Simulation summary

formula; space group; case; method; remark; E_surf [J m⁻²]
VTiGe2Si2; No. 22; (110) slab, slab thickness = 6.2 Å; r2SCAN; -; 1.6
CaF2-type cobalt disilicide; -; (110) slab, slab thickness = 9.4 Å; PBEsol; -; 2.0
MgInAl2Si2; Pmn21; (100) surface, 7.9 Å film; PBE+D2; doubtful: it includes the strain energy of another functional's geometry; 1.0
ordered MgS0.6Se0.4; No. 160; (11-20) slab, slab thickness = 8.2 Å; PET-OMat-S (machine-learned potential); -; 0.5
wurtzite zinc(II) oxide; -; (10-10) slab, slab thickness = 11.2 Å; PBEsol; -; 1.0
Si5C; Imm2; (100) surface, 7.1 Å film; PBEsol; -; 1.4
AlCuNi; No. 156; (11-20) slab, slab thickness = 5.4 Å; PET-OMat-S (machine-learned potential); -; 1.5
FeTeSe; No. 31; (100) slab, slab thickness = 9.4 Å; PBE; doubtful; 1.0
Al2NiRh; No. 123; (110) slab, slab thickness = 6.2 Å; PBEsol; -; 1.9
Al5Ag; No. 10; (001) slab, slab thickness = 13.9 Å; EAM (force field); -; 1.0
NiTeSe; P3m1; (11-20) surface, 3.7 Å film; revPBE; -; 0.4
sphalerite-type cadmium telluride; -; (110) slab, slab thickness = 6.9 Å; PET-OMAD-S (machine-learned potential); -; 0.3